DFT results

tetragonal ordered In<sub>0.8</sub>Al<sub>0.2</sub>Sb (space group I-4, no. 82), Ti<sub>Al</sub> defect, 1 of 4 replaced; DSH (remark: doubtful: the run may have ended in a false, metastable or unconverged electronic or spin state); calculated maximum bandgap in the neighbourhood of the Fermi energy 0.789 eV; calculated energy gap between occupied and unoccupied states 0.225 eV; highest spin magnetic moment among all atomic sites 0.669 μB